{"formula": "AuCuSn2", "sg": "P-6m2, no. 187", "xc": "PBE", "remark": "doubtful", "DOS near E_F (about ±0.4 eV) [states/eV per atom]": 0.338}
{"formula": "Ba3In2O5F2", "sg": "I4/mmm, no. 139", "case": "substitutional Pb on the In site (PbIn), 1 out of 4", "xc": "PBEsol", "ΔE_sub [eV]": 2.21}